Simulation summary

Q: What does HSEsol give for yttrium copper telluride (Y₂Cu₂Te) (space group P6̄m2)?
A: The density of states within about 0.4 eV of the Fermi level is 0.518 states/eV per atom.

Task: estimate the r2SCAN+D3(BJ) result for intermetallic BaCa₂LaAg₄ (space group R3̄m).
Answer: density of states within about 0.4 eV of the Fermi level 0.667 states/eV per atom

Task: estimate the HSEsol result for a W-on-Ta substitution (site 2 of 2) in zirconium tantalum carbide (ZrTa₄C₅) (space group I4/mmm) (1 in 20).
Answer: density of states within about 0.4 eV of the Fermi level 0.245 states/eV per atom

Q: What does r²SCAN give for a neutral C interstitial in Ba9SrCa2 (space group P4/mmm) (24-atom cell)?
A: The density of states within about 0.4 eV of the Fermi level is 1.423 states/eV per atom.

Task: estimate the HSE06 result for a Na-on-Ca substitution in intermetallic Ca₂Mg₃Ir (space group P6₃/mmc) (1 in 12).
Answer: density of states within about 0.4 eV of the Fermi level 0.476 states/eV per atom

Task: estimate the HSEsol result for Zn substituting for Ga in LaPd4Ga (space group Cmmm) (1 in 6).
Answer: density of states within about 0.4 eV of the Fermi level 0.255 states/eV per atom

Task: estimate the PBEsol result for a neutral Te vacancy in Ag3Te (space group C2/m) (32-atom cell).
Answer: density of states within about 0.4 eV of the Fermi level 0.238 states/eV per atom

Q: What does PBEsol give for a neutral Ti vacancy in intermetallic TiCo₂Pt (space group P4/mmm) (32-atom cell)?
A: The density of states within about 0.4 eV of the Fermi level is 1.105 states/eV per atom, the spin polarisation near the Fermi level is -46.67 %, the net spin moment of the cell is 15.59 μB and the largest spin moment on one atom is 1.258 μB.

Q: What does LAK give for calcium palladium antimonide (Ca₆PdSb₂) (space group P6̄2m)?
A: The density of states within about 0.4 eV of the Fermi level is 0.536 states/eV per atom.

Task: estimate the LDA result for chromium titanium tungsten nitride (CrTiWN₃) (space group P3m1).
Answer: density of states within about 0.4 eV of the Fermi level 0.514 states/eV per atom

Q: What does HSE06 give for intermetallic Ag₂Cu₃In (space group P3m1)?
A: The density of states within about 0.4 eV of the Fermi level is 0.265 states/eV per atom.

Task: estimate the BEEF-vdW result for As substituting for Ge in Cu5Ge (space group R32) (1 in 4).
Answer: density of states within about 0.4 eV of the Fermi level 0.308 states/eV per atom

Q: What does r2SCAN-L give for a neutral native Ir interstitial in barium iridium rhodium boride (BaIrRhB₂) (space group I4̄m2) (25-atom cell)?
A: The density of states within about 0.4 eV of the Fermi level is 0.270 states/eV per atom.

Task: estimate the LDA result for P substituting for Se (3-fold site) in SrMo6Se8 (space group R-3) (1 in 16).
Answer: density of states within about 0.4 eV of the Fermi level 0.419 states/eV per atom

Q: What does r²SCAN give for intermetallic ScRhNi₄ (space group F4̄3m)?
A: The density of states within about 0.4 eV of the Fermi level is 1.166 states/eV per atom, the spin polarisation near the Fermi level is -58.48 % and the largest spin moment on one atom is 0.618 μB.

Task: estimate the r²SCAN result for a Pb-on-Mg substitution in intermetallic MgZnGaAl₂ (space group I4mm) (1 in 5).
Answer: density of states within about 0.4 eV of the Fermi level 0.224 states/eV per atom

Q: What does PBEsol give for intermetallic CrAu₈Ag₂ (space group P1̄) (remark: not the ground state)?
A: The density of states within about 0.4 eV of the Fermi level is 0.381 states/eV per atom, the spin polarisation near the Fermi level is 19.89 %, the shear modulus (Hill average) is 35.08 GPa, the Young's modulus (Hill average) is 97.96 GPa, the largest spin moment on one atom is 3.612 μB and the Poisson's ratio (Hill average) is 0.396.

Q: What does r²SCAN give for an As-on-P substitution in magnesium nickel phosphide (MgNiP) (space group P6₃/mmc) (1 in 8)?
A: The density of states within about 0.4 eV of the Fermi level is 0.465 states/eV per atom.

Task: estimate the r²SCAN result for a neutral Zn vacancy (next to 2 Ni and 9 Zn) in NiZn6 (space group Cmcm) (28-atom cell).
Answer: density of states within about 0.4 eV of the Fermi level 0.298 states/eV per atom

Task: estimate the MS0 result for a Br-on-S substitution (site 4 of 7) in TaW₃S₇Te (space group P3m1) (1 in 28).
Answer: density of states within about 0.4 eV of the Fermi level 0.279 states/eV per atom

Q: What does r²SCAN give for intermetallic LaRhSn₅ (space group P4/mmm) (remark: doubtful: the cell's symmetry or starting geometry may have kept it from a lower structure)?
A: The density of states within about 0.4 eV of the Fermi level is 0.464 states/eV per atom.

Task: estimate the HSE06 result for a neutral N vacancy (next to 1 Hf and 5 Ti) in hafnium titanium nitride (HfTi₅N₄) (space group P1̄) (30-atom cell).
Answer: density of states within about 0.4 eV of the Fermi level 0.417 states/eV per atom

Q: What does r2SCAN+SOC give for a Cd-on-Zn substitution in intermetallic Sc₄AgZn (space group P4/mmm) (1 in 4)?
A: The density of states within about 0.4 eV of the Fermi level is 1.292 states/eV per atom.

Task: estimate the PBEsol result for a neutral P interstitial in InB4P5 (space group Cm) (30-atom cell).
Answer: density of states within about 0.4 eV of the Fermi level 0.103 states/eV per atom